PBEsol run on IrAl (CsCl prototype), Σ5 (310)[001] symmetric tilt GB, Si on Al site, A = 0.85 nm² per solute (remark: not checked against measurements) finished: segregation energy at the most stable site, relative to a substitutional site in bulk IrAl (negative = favorable segregation) = -0.75 eV